First-principles data

SrxLa1−xAl4 (x = 0.75) (I4/mmm), statistically disordered mixed crystal / r2SCAN meta-GGA / formation energy per atom: -0.29 eV atom⁻¹
orthorhombic TmSeO3Cl(101) (Pnma), top layer O (out of SeO), then Se (out of SeO) and Cl, from the bulk band edges / HSE06 hybrid DFT (remark: 4f levels left out) / ionization potential (IP): 8.66 eV
orthorhombic Sr2Ge (Pnma), (100) surface, ending in Sr over Sr and 2 Ge, from the bulk band edges / r2SCAN meta-GGA / ionization potential (IP): 2.26 eV
tetragonal Ru2Ge3(001) (P-4c2), top layer a half-occupied layer of Ru, then 2 Ge, from the bulk band edges / HSE06 hybrid DFT / ionization potential (IP): 3.90 eV